Computed values

Ti2CSi in #166
functional: PBEsol
formation energy: -0.8 eV atom⁻¹